Calculated properties

## wurtzite aluminum nitride, Sc–Ti defect pair (Sc_{Al}–Ti_{Al}), charge -1, spin 1, about Cs symmetry, nucleus: N with 2 Al at 1.81 Å, 1 Ti at 2.03 Å and 1 Sc at 2.05 Å, 2.03 Å from the atom with the most spin
DD-PBE0 on HSE06 geometries results
¹⁴N Fermi contact hyperfine constant: -3.18 MHz
axial part b of the ¹⁴N hyperfine interaction (A∥ = a_iso + 2b): -0.67 MHz
¹⁴N nuclear quadrupole coupling constant: 0.78 MHz
atomic spin population (Voronoi partitioning): 0.049 electrons

## wurtzite gallium nitride [P6₃mc, hexagonal], Fe–Si defect pair (Fe_{Ga}–Si_{Ga}), charge 0, C1 symmetry, local vibrational mode: the 5th highest of 8, mostly of atoms other than the defect's Si, in a phonon gap
r2SCAN results
fraction of the mode's kinetic energy on one N atom 1.74 Å from the defect Si atom: 0.56
fractional contribution to the mode's kinetic energy from the largest contributor of 3 nitrogen atoms 1.79 Å from the defect's silicon: 0.08
fraction of the mode's kinetic energy on a nearby N atom: 0.07
fractional contribution to the mode's kinetic energy from the 2nd largest contributor of 3 nitrogen atoms 1.79 Å from the defect's silicon: 0.06
fraction of the mode's kinetic energy on an N atom 1.79 Å from the defect's Si (3rd largest fraction among 3 such atoms): 0.05
fractional contribution of the defect's silicon atom to the kinetic energy of the mode: 0.04

## α-cristobalite SiO2(101) with 4.9 single silanols per nm², band of the Si-O stretch of O bonded to Ru and Si (one mode per cell) at the reacting site before the step O-Ru(C5H5)(CO)2* + H2O → O-Ru(OH)(CO)2* + CpH (earlier: RuCpEt(CO)2 binds at O-H and loses Et as C2H6), 1.6 nm² cell
r²SCAN+rVV10 results
mean length of the bonds involved in the stretch: 1.601 angstrom
longitudinal interatomic force constant (Cartesian IFC) of the bond: 29.4 eV/Å²

## reaction SiBr* + H* → HBr* + Si* on Si/Ti-terminated C54-TiSi2(131) (axes a < b < c)
harmonic transition-state theory on r²SCAN+rVV10//rev-vdW-DF2 results
remark: the same calculation in rev-vdW-DF2 missed its lab check on barriers; the saddle is mainly another motion than the bond's breaking
300 °C reverse rate constant per site at unit coverages, log10(k/s⁻¹): 12.1